a single Nb atom adsorbed on W(110) precovered with a (2×1) half monolayer of O in threefold hollows (including any reaction with the surface) was studied in PBEsol (remark: the same calculation in r2SCAN+rVV10 missed its lab check; it reacts with the surface, and a lower structure may well be missing; the program warned about an electronic state), where its Eb = E_slab + E_atom − E_slab+atom equals 6.48 eV.
Within r2SCAN+rVV10, a single Pt adatom at an A step (with a square microfacet) of Ni(111) (remark: this method missed its lab check on metal adatoms) is found to have an adatom binding energy at the foot of the step, relative to the free atom (negative if bound) of -6.333 eV.